First-principles data

- C14H10F2N2O2 [P21/c]: r2SCAN+rVV10 formation energy -0.27 eV per atom
- BaFe2Cl8 [C2/c]: r2SCAN+U+rVV10 shifted to the HSE06 gap refractive index at long wavelengths 1.77, electronic permittivity 3.12, refractive index at 589 nm 1.82, birefringence at long wavelengths 0.033, birefringence at 589 nm 0.043, Abbe number 16
- Rb2Ti3O7 [P21/m]: r2SCAN shifted to the HSE06 gap refractive index at 589 nm (along b) 2.02, refractive index at 589 nm (at 27° from c) 2.05, refractive index at 589 nm (at 17° from a) 2.11
- LaScMgIn [F-43m]: r2SCAN meta-GGA formation energy -0.35 eV per atom